1. trigonal IrCo₂ (space group P-3m1), +1.6% biaxial strain parallel to (0001): GGA-PBEsol magnetization M 0.00 μB/atom
2. tetragonal Sc₂FeAl₄Sn₂ (space group I4/mmm): revTPSS average volume per atom 18.6 Å³ per atom
3. Co3Au3Ag2 (space group Pm): GGA-PBEsol magnetization M 0.00 μB/atom
4. monoclinic ordered KAl₀.₅In₀.₅Sb (space group Cm): HSE06 calculated min. direct gap 1.089 eV, modulus of rigidity (Hill average) 10.14 GPa, E_Hill 26.56 GPa, isotropic Poisson ratio (VRH) 0.309, isotropic aggregate VP 3.156 km s⁻¹, shear sound speed (polycrystalline) 1.658 km s⁻¹
5. rhombohedral RbYSe₂ (space group R-3m): PBEsol+SOC calculated min. direct gap 2.461 eV
6. triclinic AgAu₃O₄ (space group P-1), P-1 atomic arrangement with 43% mixed pairs: SOGGA calculated band-gap energy 0.00 eV
7. C12H4P2Se2 (space group P-1): rVV10 ΔHf 0.33 eV atom⁻¹
8. Ba2SeH2 (space group I4/mmm): HSE06 (remark: doubtful) direction-averaged hole mass mh (harmonic mean) 2.885 mₑ
9. tetragonal AgCuHgGeS₄ (space group I-4): PET-MAD-S 1.6 (machine-learned potential) B0 63 GPa
10. monoclinic CuSnO₂ (space group C2/m), -1.5% biaxial strain parallel to (010): PBEsol+DMFT max. long-lived d moment (PM state) 0.834 Bohr magnetons, instantaneous d-shell moment (maximum over sites) 0.935 Bohr magnetons
11. B2 RuAl (space group Pm-3m): OFR2 density of states within about 0.2 eV of the Fermi energy 0.776 states/eV per atom, ⟨vF⟩ 5.664 10⁵ m/s
12. Hg4Zn4Se7Te (space group P3m1): PET-OMat-S (machine-learned potential) average volume per atom 27.8 Å³ per atom
13. rhombohedral LaPt₄ZnGa₂ (space group R-3m): PET-OMat-S (machine-learned potential) B0 125 GPa
14. trigonal SnGeIn₂O₅ (space group P3m1): LDA (remark: doubtful: it includes the strain energy of another functional's geometry) ΔHf -1.41 eV atom⁻¹
15. hexagonal VSn (space group P6/mmm), -2% biaxial strain parallel to (10-10): vdW-DF density of states within about 0.2 eV of the Fermi energy 0.805 states/eV per atom
16. BaSrZrTiO6 (space group P4mm): GGA-PBEsol calculated min. direct gap 2.304 eV